Compound; System; Functional; Remark; Result
β-Si3N4(0001) terminated with 6.0 NH2 and 6.0 NH groups per nm²; reaction N-H* + Ti(C5Me5)(OMe)3 → N-Ti(C5Me5)(OMe)2* + MeOH (first ligand exchange), simulation cell of area 1.50 nm²; transition-state theory on rev-vdW-DF2//r2SCAN+rVV10; r2SCAN+rVV10 missed its lab check on barriers; "lg(k/s⁻¹) for passage over the barrier from the adsorbed state at 100 °C -6.0; lg(k/s⁻¹) for passage over the barrier from the adsorbed state at 200 °C -2.3; lg(k/s⁻¹) for passage over the barrier from the adsorbed state at 300 °C 0.1; lg(k/s⁻¹) for passage over the barrier from the adsorbed state at 400 °C 1.8"
(2×1)-reconstructed Si0.5Ge0.5(100) surface with each dimer atom terminated by one hydrogen atom; "etch step (*Si)2Si(OH)2 + H2O(g) + H2O(g) → (*Si)Si(OH)3 + *SiH + H2O(g) (H2O breaking the Si-Si back bond, with a second H2O as the proton's relay; once the site has reacted with 1 H2O), silicon atom with starting bonds of 1.64 and 1.65 Å to oxygen and 2.36 and 2.36 Å to silicon, losing the 2.36 Å bond, 1.22 nm² simulation cell"; transition-state theory on HSE06-D3(BJ)//r2SCAN+rVV10 with a ωB97M-V cluster correction; "r2SCAN+rVV10 missed its lab check on barriers; one random arrangement of the alloy"; "log10 of the rate constant in s⁻¹ for passage from the adsorbed state through the TS at 25 °C -13.4; log10 of the rate constant in s⁻¹ for passage from the adsorbed state through the TS at 250 °C -2.9; log10 of the rate constant in s⁻¹ for passage from the adsorbed state through the TS at 600 °C 2.5"
otherwise clean, 2×1-reconstructed (001) face of silicon with rebonded steps of type SB; "reaction PH2* → PH* + H* (decomposition of an adsorbed fragment; the group's H moves to a surface Si atom that is three or more bonds from its site, and its P atom bonds to a surface Si atom that is bonded to its site) at two neighbouring rebonded atoms at a step's foot (Si-PH2 and Si-H), surface supercell of 4.73 nm²"; transition-state theory on RPBE//r2SCAN+rVV10; "r2SCAN+rVV10 missed its lab check on barriers; a bare dimer is flat rather than buckled in some state; a spin crossing wasn't calculated; its electronic state is in doubt; the steps were kept buckled, though a level form with spins is lower in some methods"; "log10(k/s⁻¹) at 400 °C 4.2; log10(k/s⁻¹) at 600 °C 6.2; log10(k/s⁻¹) at 800 °C 7.5; log10(k/s⁻¹) at 1000 °C 8.3"
Ge(100) (2×1) surface with two H per dimer, one on each dimer atom; reaction Ge-H* + AlCl3 → Ge-Cl* + AlHCl2 (ligand's swap with surface hydrogen), surface supercell of 1.28 nm²; transition-state theory on ωB97M-V//r2SCAN+rVV10 with a CCSD(T) cluster correction; "not checked against measurements; the products lie above the transition state"; "common logarithm of the rate constant in s⁻¹ for the adsorbed reactant to cross the barrier at 300 °C 3.7; common logarithm of the rate constant in s⁻¹ for the adsorbed reactant to cross the barrier at 400 °C 5.0"
hydroxylated monoclinic HfO2(-111), with 2.3 terminal OH and 2.3 bridging OH per nm²; "reaction O-H* + O-GaMe2* → (O)2GaMe* + CH4 (later ligand exchange; following O-H* + GaMe3 → O-GaMe2* + CH4; the grafted Ga is bonded to one O and one OH of the surface), simulation cell of area 1.31 nm²"; transition-state theory on RPBE//r2SCAN+rVV10; r2SCAN+rVV10 missed its lab check on barriers; "log10 of the barrier-crossing rate constant (k in s⁻¹) at 100 °C -6.2; log10 of the barrier-crossing rate constant (k in s⁻¹) at 200 °C -2.1; log10 of the barrier-crossing rate constant (k in s⁻¹) at 300 °C 0.5; log10 of the barrier-crossing rate constant (k in s⁻¹) at 400 °C 2.4"
α-cristobalite SiO2(101) with 4.9 single silanols per nm²; "reaction O-SiF3* + H2O → O-SiF2(OH)* + HF (co-reactant's ligand exchange; following O-H* + SiF4 → O-SiF3* + HF; the grafted Si is bonded to one O of the surface), 1.63 nm² cell"; transition-state theory on HSE06-D3(BJ)//r2SCAN+rVV10 with a CCSD(T) cluster correction; "r2SCAN+rVV10 missed its lab check on barriers; a higher saddle may lie on the way"; "lg(k/s⁻¹) for passage over the barrier from the adsorbed state at 300 °C 2.6; lg(k/s⁻¹) for passage over the barrier from the adsorbed state at 400 °C 3.8"
F-covered Ta(110) (7.3 F atoms per nm² on the terrace); etch step *TaO + *F → TaOF(g) (the Ta is an adatom, and takes F from the terrace), cell area 1.23 nm²; transition-state theory on rev-vdW-DF2//r2SCAN+rVV10; "not checked against measurements; the products lie above the transition state"; "log10(k/s⁻¹) for barrier crossing at 25 °C 6.3; log10(k/s⁻¹) for barrier crossing at 250 °C 9.4; log10(k/s⁻¹) for barrier crossing at 600 °C 11.0"
(110)-oriented GaP surface, otherwise free of adsorbates; reaction CH3* + H* → CH4(g) (recombinative desorption) at two bonded surface atoms (Ga-CH3 and P-H), simulation cell of area 1.25 nm²; transition-state theory on HSE06-D3(BJ)//r2SCAN+rVV10; "r2SCAN+rVV10 missed its lab check on barriers; a higher saddle may lie on the way"; "log10 of the barrier-crossing rate constant (k in s⁻¹) at 400 °C -1.0; log10 of the barrier-crossing rate constant (k in s⁻¹) at 550 °C 1.5; log10 of the barrier-crossing rate constant (k in s⁻¹) at 700 °C 3.2"
hydroxylated β-Ga2O3(010) (5.8 terminal OH nm⁻², 5.8 bridging OH nm⁻²); reaction O-H* + SiH3(NiPr2) → O-SiH3* + HNiPr2 (first ligand exchange), simulation cell of area 1.37 nm²; transition-state theory on HSE06-D3(BJ)//r2SCAN+rVV10; "r2SCAN+rVV10 missed its lab check on barriers; other bonds change too"; "lg(k/s⁻¹) for passage over the barrier from the adsorbed state at 100 °C 5.0; lg(k/s⁻¹) for passage over the barrier from the adsorbed state at 200 °C 6.3; lg(k/s⁻¹) for passage over the barrier from the adsorbed state at 300 °C 7.2; lg(k/s⁻¹) for passage over the barrier from the adsorbed state at 400 °C 7.8"
otherwise H-covered diamond(001)-2×1; "reaction NH2* → NH* + H* (decomposition of an adsorbed fragment; the group's H moves to a surface C atom that is bonded to its site) at the two atoms of one dimer (C-NH2 and bare C), 1.01 nm² cell"; transition-state theory on HSE06-D3(BJ)//r2SCAN+rVV10; r2SCAN+rVV10 missed its lab check on barriers; "log10 kIS→TS (k in s⁻¹, IS = start of the path) at 700 °C 5.4; log10 kIS→TS (k in s⁻¹, IS = start of the path) at 900 °C 6.7; log10 kIS→TS (k in s⁻¹, IS = start of the path) at 1100 °C 7.7"
pristine Co(0001) surface; reaction WF6 → WF5* + F* (dissociative adsorption), surface supercell of 0.84 nm²; transition-state theory on r2SCAN+rVV10; "this method missed its lab check on barriers; a higher saddle may lie on the way; the saddle covers only a later part of the step"; "log10 kIS→TS (k in s⁻¹, IS = start of the path) at 100 °C 11.6; log10 kIS→TS (k in s⁻¹, IS = start of the path) at 200 °C 11.9; log10 kIS→TS (k in s⁻¹, IS = start of the path) at 300 °C 12.0; log10 kIS→TS (k in s⁻¹, IS = start of the path) at 400 °C 12.2"